Simulation summary

C16H30CrO4P2 (P-1) | r2SCAN+rVV10 | bandgap pressure coefficient α_P 5.1 meV/GPa | theoretical band gap volume deformation potential -0.05 eV | theoretical logarithmic volume derivative of the minimum direct bandgap -0.05 eV | inverse volume compressibility 10.6 GPa
ScZr9Al2 (P4/mmm) | r²SCAN | compression modulus 94 GPa
Zr4AlGeC2 (P-6m2) | r²SCAN | C11 270 GPa | C12 75.7 GPa | C13 80.9 GPa | C33 252 GPa | C44 101 GPa
Zr7Ir2Te2 (Imm2) | r²SCAN | reflectance (λ = 450 nm) 47 % | reflectance (λ = 550 nm) 49 % | reflectance (λ = 633 nm) 51 % | reflectance (λ = 650 nm) 51 %
MnIr2Ga8 (C2/m) | r²SCAN | maximum spin moment within an atomic sphere 2.03 μ_B
Hf2FeRh (P4/mmm) | r²SCAN | imaginary part of the interband dielectric function at 3 eV 15 | imaginary part of the interband dielectric function at 5 eV 12
SrAlOsO6 (P312) | r²SCAN | DOS effective mass m_d* of the conduction band 14 m_e | effective DOS N_c (T = 300 K) 1.3e+21 cm⁻³ | energy separation to the next conduction band of the same spin 0.07 eV | hole effective mass 3.4 m_e | density-of-states mass m_d* for holes 3.0 m_e | effective DOS N_v (T = 300 K) 1.3e+20 cm⁻³
MoMn3N (Pm-3m) | r2SCAN+SOC | magnetic anisotropy energy density -2.19 MJ/m³ | magnetocrystalline anisotropy (MCA) -0.28 meV per magnetic atom
LiH2As3O9 (P2_1/c) | r2SCAN shifted to the HSE06 gap | direct optical absorption onset E_onset at 1 μm⁻¹ 5.46 eV | theoretical optical absorption onset relative to E_g 0.24 eV | direct optical absorption onset E_onset at 10 μm⁻¹ 6.34 eV | α at 589 nm (direct transitions only) 0.00 per μm | ideal solar cell efficiency for a 0.5 μm thick absorber with direct absorption only 0.0 %
Ca2Mg2As3 (C2/m) | r²SCAN | mean Ca Bader volume 14.6 Å³ | mean Mg Bader volume 6.7 Å³ | mean As Bader volume 41.0 Å³
Cs3Rb3ZnCoO5 (Cm) | r2SCAN+U | magnetization 0.11 T
Cs4BiH (C2/c) | r2SCAN+rVV10 | hull distance 50 meV/atom | E_coh per atom 1.74 eV per atom | mass density 4.56 g/cm³ | ΔE_f with SOC -0.407 eV per atom
SrNi2Ga9 (P6/mmm) | r²SCAN | spectral extent of optical hyperbolicity 0.00 eV | average interband ε₂ between 800 and 2500 nm 54
Sr8Pd2N (C2/m) | r2SCAN+rVV10 | minimum Sr–N interatomic distance 2.60 angstrom | minimum Sr–Pd interatomic distance 3.06 angstrom
Mg3Cu4Ga4 (Immm) | r²SCAN | minimum Cu–Ga interatomic distance 2.38 angstrom | minimum Mg–Cu interatomic distance 2.77 angstrom
La2CuN (Cmcm) | r²SCAN | lightness in the CIE L*a*b* color space 70 | a* 8 | CIE b* 8 | C* value in CIELAB color space 11
MgNi4Al8 (I4/mmm) | r²SCAN | magnesium electric field gradient (V_zz) 0.19 ×10²¹ V/m² | magnesium electric field gradient (EFG) asymmetry parameter 0.00 | absolute value of the nuclear quadrupole coupling constant of magnesium 0.925 MHz | Mg NQR frequency ν_NQR (highest line) 0.278 MHz | nickel electric field gradient (V_zz) -3.12 ×10²¹ V/m² | nickel electric field gradient (EFG) asymmetry parameter 0.14
LuMn2 (Cmcm) | r²SCAN | C11 136 GPa | C12 22.8 GPa | C13 13.6 GPa | C22 129 GPa | C23 26.2 GPa | C33 144 GPa
CaPa(PO4)2 (P-1) | r²SCAN | Pa spin moment magnitude (with SOC) 0.77 μ_B | total spin magnetization with SOC 0.93 μB per formula unit
Ba2In3Ga (Cm) | r²SCAN | C46 -1.9 GPa
RbMgAcBr6 (P-31c) | r2SCAN+rVV10 | V/N 37.7 A^3/atom
C16H13ClN2S (P-1) | r2SCAN+rVV10 | electron effective mass 16.00 m_e
ThBiSb (P4/nmm) | r2SCAN+rVV10 | ρλ product along the least favorable axis 39.8 ×10⁻¹⁶ Ω m²
Cu2NiF6 (C2/m) | r2SCAN+U | absolute value of the nuclear quadrupole coupling constant of nickel 17.5 MHz | Ni NQR frequency ν_NQR (highest line) 8.73 MHz
Na2HfReO6 (I4/m) | r²SCAN | wavelength at the reflectance minimum 720 nm | minimum reflectance of the dip 1 %
BaSr2In9 (R-3m) | r²SCAN | theoretical E_gap 0.00 eV
Pd2PtBi2 (R-3m) | r²SCAN | mean Pd Bader volume 18.8 Å³ | mean Pt Bader volume 22.7 Å³ | mean Bi Bader volume 23.0 Å³
Sc2Au2Sn (P4/mbm) | r²SCAN | wavelength at the reflectance minimum 540 nm | minimum reflectance of the dip 57 %
Zr3RhIr2Ga3 (P-62m) | r²SCAN | rigidity modulus 61.1 GPa | E 164 GPa | Poisson ratio 0.34 | mass density 10.5 g/cm³ | inverse volume compressibility 169 GPa | A_U 1.7
MgGa6Al3 (P2_1/m) | r²SCAN | Fermi-level DOS projected onto Ga 4s orbitals (per eV per Ga atom) 0.12 | Fermi-level DOS projected onto Ga 4p orbitals (per eV per Ga atom) 0.28 | Fermi-level DOS projected onto Al 3p orbitals (per eV per Al atom) 0.23
EuIrGe2 (Cmcm) | r²SCAN | mean Eu Bader volume 19.5 Å³ | mean Ir Bader volume 23.4 Å³ | mean Ge Bader volume 19.5 Å³
Ti5VC4 (C2/m) | r²SCAN | imaginary part of the interband dielectric function at 3 eV 13 | imaginary part of the interband dielectric function at 5 eV 9.1